When a Cr-on-Si substitution in zinc-blende SiGe (an ordered alloy, charge 0, spin 1, about Td symmetry, nucleus: Ge with 3 Si at 2.39 Å and 1 Cr at 2.48 Å, 2.48 Å from the atom with the most spin, mean of 4 alike) is calculated with PBEsol on HSE06 geometries (remark: may be spin-contaminated), the N↑ − N↓ in the atom's Voronoi cell is -0.091 electrons.

When an O atom (bonded to 1 Ga and 2 Zn at 1.87 to 1.95 Å) in non-crystalline Ga-Zn oxide of metal composition Ga:Zn = 2:1 (pristine structure from quench run 8) is calculated with LAK on r2SCAN geometries (remark: such values missed their lab check; a learned potential made the glass), the NQCC C_Q for ¹⁷O is 4.81 MHz.

When a metal with a share of the trapped electrons at interstitial H (charge -1; with two electrons trapped on metals) in amorphous In2O3 is calculated with HSE06 on r2SCAN geometries (remark: such values missed their lab check, which had only other elements; a learned potential made the glass; most sites may ionize in a larger cell; some sites aren't minima in HSE06; most sites include a lasting rearrangement of the glass; most sites are probably less stable than at charge +1), the mean absolute nuclear quadrupole coupling constant C_Q of indium-115 across 63 sites where that atom is indium is 242 MHz, the minimum magnitude of the ¹¹⁵In quadrupolar coupling constant C_Q over 63 In sites is 64 MHz, the maximum magnitude of the ¹¹⁵In quadrupolar coupling constant C_Q over 63 In sites is 467 MHz, the ¹¹⁵In NQCC (C_Q) magnitude scatter (1σ, N = 63 In sites) is 85 MHz, the absolute value of C_Q(¹¹⁵In), averaged over the 10 sites with 3-fold oxygen coordination is 328 MHz and the absolute value of C_Q(¹¹⁵In), averaged over the 41 sites with 4-fold oxygen coordination is 235 MHz.

When the gas-phase dissociation Ru(CO)4(py)⁺ → Ru(CO)3(py) + CO⁺ (py: pyridine) is calculated with ωB97M-V//ωB97X-D3(BJ) (remark: not checked against measurements), the D(0 K) is 8.98 eV.

When an ordered monolayer of the alcohol C12H26O (R-OH → RO* + ½ H2, R = dodecyl) on clean gold (111) surface is calculated with BEEF-vdW on rev-vdW-DF2 geometries (remark: not checked against measurements; without the herringbone reconstruction; a small difference, which magnifies errors), the ΔE_rxn per additional molecule for a coverage change from 3.92 to 4.58 nm⁻² (exothermic if negative) is -0.2 eV and the ΔE_rxn per additional molecule for a coverage change from 4.58 to 5.49 nm⁻² (exothermic if negative) is 1.1 eV.

We ran r2SCAN+rVV10 on the Fe_5 cluster on the clean wurtzite ZnO(10-10) surface (most stable isomer lying flat on the surface) and found that its minimum Fe-Fe interatomic distance in the cluster is 2.25 Å, its distance to the nearest surface O atom is 1.88 Å, its Bader charge transfer from the cluster to the support (positive when the cluster loses electrons) is 1.52 e, its μ_spin(cluster), Hirshfeld is 16.8 μ_B and its cluster–support adhesion energy, E_adh (gas-phase cluster fixed in the adsorbed geometry as reference, positive for binding) is 8.66 eV.

We ran r2SCAN+rVV10 on the reaction Sn-O-H* + SiMe3(NMe2) → Sn-O-SiMe3* + HNMe2 (next cycle's ligand exchange; following O-H* + SnCl4 → O-SnCl3* + HCl and then O-SnCl3* + H2O → O-SnCl2(OH)* + HCl and then O-SnCl2(OH)* + H2O → O-SnCl(OH)2* + HCl and then O-SnCl(OH)2* + H2O → O-Sn(OH)3* + HCl; the grafted Sn is bonded to one O and one OH of the surface) on (101) face of α-cristobalite (SiO2) bearing 4.9 single silanols (≡Si–OH) per square nanometre (cell area 1.63 nm²) (remark: not checked against measurements; includes a rearrangement of the surface; other bonds change too; the reference surface relaxed to a lower form; the starting fragment isn't quite the equation's) and found that its reactant adsorption energy (negative if bound) is -0.43 eV.

We ran HSE06 on C on N's site next to C on Si's site in beta-Si3N4 (space group P63/m) (in its lowest form at each charge) (remark: not checked against measurements) and found that its V_rel (q = -3, E_F = VBM) is 4.9 Å^3, its relaxation volume of the defect with charge -3, electron chemical potential at the CBM is -1.8 Å^3, its formation energy shift per percent of tensile biaxial (001) strain, q = -3, at E_F = E_V is -70 meV/%, its lowest slope of formation energy vs. tensile strain among defect orientations, uniaxial stress along [100], charge -3, Fermi level at the valence band maximum is -103 meV/% and its upper limit over orientations of the formation energy vs. tensile strain slope, uniaxial stress along [100], charge -3, Fermi energy at the valence band edge is 74 meV/%.